According to WC, trigonal K<sub>3</sub>NaMoWO<sub>8</sub> (space group P3m1) (remark: doubtful: it includes the strain energy of another functional's geometry) has an E<sub>form</sub> of -2.14 eV/atom.

According to PBEsol, Pb2ZnS3 (space group Immm) has an E<sub>form</sub> of -0.49 eV/atom.

According to r2SCAN, hexagonal BaCuIn (space group P-6m2) has an E<sub>form</sub> of -0.24 eV/atom.

According to optPBE-vdW, Au4Al (space group I4/m) has an E<sub>form</sub> of -0.20 eV/atom.

According to PBEsol, orthorhombic Ca<sub>2</sub>RhAgGa (space group Imm2) has an E<sub>form</sub> of -0.49 eV/atom.

At the PBEsol level, triclinic CsHgBiBr<sub>3</sub>Cl<sub>3</sub> (space group P1) (remark: doubtful: it relaxed to a cell whose proportions differ from the given one's by over 8%) shows an E<sub>form</sub> of -1.11 eV/atom.

According to r2SCAN, tetragonal Ba<sub>2</sub>CoZnN (space group P4/mmm) has an E<sub>form</sub> of -0.29 eV/atom.

According to PET-OMAD-S (machine-learned potential), trigonal Si<sub>5</sub>Sn (space group P3m1) has an E<sub>form</sub> of 0.10 eV/atom.

At the PET-OMAD-S (machine-learned potential) level, galena (PbS) (remark: doubtful: it includes the strain energy of another functional's geometry) shows an E<sub>form</sub> of -0.53 eV/atom. Experimentally, it has a formation enthalpy of -100.4 kJ/mol (298 K).

At the HSE06 level, MgPd2Ga (space group P4/mmm) shows an E<sub>form</sub> of -0.85 eV/atom.

According to HSE06, tetragonal LaTaAsO (space group P4/nmm) has an E<sub>form</sub> of -2.00 eV/atom.

At the LDA level, beta-Mg<sub>3</sub>As<sub>2</sub> shows an E<sub>form</sub> of -0.64 eV/atom. In the lab, Mg3As2 (cubic, Ia-3) shows a formation enthalpy of -421 kJ/mol.

According to HSE06, tetragonal BaSrPb<sub>2</sub>O<sub>6</sub> (space group I-42m) has an E<sub>form</sub> of -1.68 eV/atom.

According to LDA, trigonal Pt<sub>3</sub>S<sub>2</sub>Se<sub>2</sub>Te<sub>2</sub> (space group P3m1) (remark: doubtful: it relaxed to a cell whose proportions differ from the given one's by over 8%) has an E<sub>form</sub> of -0.41 eV/atom.

At the PBEsol level, orthorhombic NiAg<sub>3</sub> (space group Pmmm) shows an E<sub>form</sub> of 0.17 eV/atom.

At the rev-vdW-DF2 level, HgP2 (space group C2/m) shows an E<sub>form</sub> of 0.34 eV/atom.